Calculations on AuBiSSe (R3m) with r²SCAN and r²SCAN+rVV10 (remark: signs depend on the cell's orientation) yield an ionic Pockels coefficient r51 of 0.05 pm/V.
With r²SCAN, we obtain for MgZnF4 (Pnc2) (remark: signs depend on the cell's orientation) an ionic Pockels coefficient r13 of 0.04 pm/V.
Calculations on boron nitride (BN) (F-43m) with r²SCAN (remark: signs depend on the cell's orientation) yield an ionic Pockels coefficient r41 of 0.61 pm/V.
Calculations on chalcopyrite copper aluminum disulfide with r²SCAN (remark: signs depend on the cell's orientation) yield an ionic Pockels coefficient r41 of -0.71 pm/V and an ionic Pockels coefficient r63 of -0.61 pm/V.